DFT results

formula & symmetry & system & theory & remark & result \\
\hline
C3 Ge4 Si5 & #156 & neutral germanium-on-carbon antisite defect (GeC) (site 2 of 3), vs. pure elements, 36 atoms/cell & HSE06 & doubtful: it includes the strain energy of another functional's geometry & formation energy -1.28 eV \\
Bi1 Sb1 Sr1 Zn1 & #139 & - & PBEsol & - & elastic constant C44 21.80 GPa; Poisson's ratio (Hill average) 0.252; longitudinal speed of sound in a polycrystal 3.149 km/s; transverse speed of sound in a polycrystal 1.814 km/s; elastic Debye temperature 198.3 K \\
Al3 Mg2 Rh1 & #194 & - & PET-OMat-S (machine-learned potential) & - & shear modulus (Hill average) 43.36 GPa; Young's modulus (Hill average) 112.7 GPa; elastic constant C11 143.1 GPa; elastic constant C12 68.07 GPa; elastic constant C13 62.38 GPa; elastic constant C33 170.2 GPa \\
Ni3 Si4 Ti2 & #64 & - & r²SCAN & - & density of states within about 0.4 eV of the Fermi level 0.439 states/eV per atom \\
RbCaBrI2 & P21/m & - & PBEsol & - & computed widest gap near the Fermi level 3.656 eV; computed gap between filled and empty levels 3.656 eV \\
(110)-oriented N4 Nb1 Ta2 Zr1 surface & #99 & 8.8 Å thick film & HSE06 & - & density of states within about 0.2 eV of the Fermi level 0.278 states/eV per atom \\
cubic BaMoO$_3$ & - & sodium on the barium site (NaBa), Na doping level: 25% & PBEsol+DMFT & - & largest lasting moment of a d shell in the paramagnet 0.356 μB; largest instantaneous moment of a d shell 1.723 μB \\
(001)-oriented Ni2 Sc2 Zr3 surface & #12 & 15.0 Å thick film & HSE06 & doubtful: it includes the strain energy of another functional's geometry & surface energy 1.79 J/m2 \\
(110)-oriented Cl6 Cs1 V1 surface & #216 & 14.2 Å thick film & BEEF-vdW & doubtful: it includes the strain energy of another functional's geometry & surface energy 0.10 J/m2 \\
Br1 Sb1 Te1 & #12 & neutral vacant tellurium site (VTe), vs. pure elements, 36 atoms/cell & r2SCAN+D3(BJ) & - & formation energy 1.31 eV \\
Cd1 Hg3 S5 Zn1 & #8 & silver on the mercury site (AgHg) (site 3 of 3), 1-in-9 replacement & r2SCAN+D3(BJ) & - & substitution energy 0.81 eV \\
Ir2 Pd1 Zr1 & #123 & tungsten on the zirconium site (WZr), 1-in-8 replacement & r2SCAN+rVV10 & - & substitution energy 2.15 eV \\
YbAgO2 & R-3m & neutral Yb vacancy, 28-atom cell, from the pure elements & PBEsol & - & formation energy 9.73 eV \\
(010)-oriented Pb4 S1 Se4 Sn1 surface & #12 & 4.3 Å thick film & MACE-MPA-0 (machine-learned potential) & - & surface energy 0.15 J/m2 \\
TiTa5Al2C4 & P-3m1 & Zr substituting for Ta (site 2 of 3), 1 in 20 & r2SCAN+SOC & - & density of states within about 0.4 eV of the Fermi level 0.262 states/eV per atom \\
Hf4Ti3N7 & R3m & - & AM05 & - & density of states within about 0.4 eV of the Fermi level 0.360 states/eV per atom \\
Ca2ZrPbO6 & R3 & - & HSE06 & - & elastic constant C33 188.8 GPa; elastic constant C44 69.29 GPa; Poisson's ratio (Hill average) 0.296; longitudinal speed of sound in a polycrystal 6.365 km/s; transverse speed of sound in a polycrystal 3.427 km/s; elastic Debye temperature 477.7 K \\
Al1 Cr1 S4 Zn1 & #74 & neutral aluminum-on-zinc antisite defect (AlZn), periodic cell with 28 atoms & vdW-DF-cx & doubtful: the moment doesn't fit the electron count, so bands are partly filled on this k-mesh & net spin moment of the cell 12.36 μB; largest spin moment on one atom 3.077 μB \\
MgBeSe2 & Cm & (010) surface, 5.8 Å film & r2SCAN+D3(BJ)-ATM & - & computed smallest direct gap 2.935 eV \\
(101)-oriented Ga4 Mn5 V1 surface & #123 & 11.1 Å thick film & WC & doubtful & density of states within about 0.2 eV of the Fermi level 0.698 states/eV per atom; spin polarisation near the Fermi level -42.89 %; largest spin moment on one atom 3.952 μB \\
Cu2 Ge1 Hg1 S2 Se2 & #42 & - & PBEsol & - & formation energy -0.28 eV/atom \\
CsLiTeBr2Cl4 & C2 & - & PBEsol & - & density 3.123 g/cm³; mean distance to the nearest neighbour 2.656 Å; lattice constant a 6.794 Å; lattice constant b 11.46 Å; lattice constant c 7.789 Å; β of the conventional cell 93.38 ° \\
Ac1 Hg1 I1 O6 & #149 & neutral iodine interstitial (I$_{\mathrm{i}}$), periodic cell with 27 atoms & r²SCAN & - & largest shift of a host atom 0.589 Å \\
(100)-oriented Pt2 Si2 Zr1 surface & #129 & 3.9 Å thick film & PET-OMat-S (machine-learned potential) & - & surface energy 1.39 J/m2 \\